Compound	Space group	Functional	Calculated E_gap [eV]
RbPdAuCl4	#14	r2SCAN+rVV10	1.4